Computed values

transition-state theory on r²SCAN+rVV10 predicts that the etch step (*Si)2(*SiH)GeF + HF(g) + H2O(g) → (*Si)(*SiH)GeF2 + *SiH + H2O(g) (HF breaking the Ge-Si back bond, with H2O as the proton's relay; Ge in place of the reacting Si atom) on (2×1)-reconstructed Si(100) carrying one H on every dimer atom (1.18 nm^2 surface supercell) (remark: this method missed its lab check on barriers) has a log10 of the first-order rate constant in s⁻¹ for reaction of the adsorbed reactant at 25 °C of -16.5, a log10 of the first-order rate constant in s⁻¹ for reaction of the adsorbed reactant at 250 °C of -4.4 and a log10 of the first-order rate constant in s⁻¹ for reaction of the adsorbed reactant at 600 °C of 2.1.

transition-state theory on ωB97M-V//r²SCAN+rVV10 gives the reaction O-SiCl3* + H2O → O-SiCl2(OH)* + HCl (co-reactant's ligand exchange; following O-H* + SiCl4 → O-SiCl3* + HCl; the grafted Si is bonded to one O of the surface) on OH-terminated amorphous SiO2 (4.1 OH/nm²) (periodic surface cell, 1.45 nm²) (remark: r2SCAN+rVV10 missed its lab check on barriers; a higher saddle may lie on the way; one patch of a glass that a learned potential made) a log₁₀ of the first-order rate constant for reaction from the adsorbed state, in s⁻¹, at 300 °C of 3.5 and a log₁₀ of the first-order rate constant for reaction from the adsorbed state, in s⁻¹, at 400 °C of 4.5.

transition-state theory on rev-vdW-DF2//r²SCAN+rVV10 gives the reaction H* + H* → H2(g) (recombinative desorption) at the two atoms of one dimer (Si-H and Si-H) on H-terminated Si(001)-(2×1) with one subsurface Ge atom directly below the reaction site (periodic surface cell, 2.36 nm²) (remark: r2SCAN+rVV10 missed its lab check on barriers) a log10 of the rate constant in s⁻¹ at 400 °C of -4.9, a log10 of the rate constant in s⁻¹ at 600 °C of -0.7, a log10 of the rate constant in s⁻¹ at 800 °C of 2.0 and a log10 of the rate constant in s⁻¹ at 1000 °C of 3.8.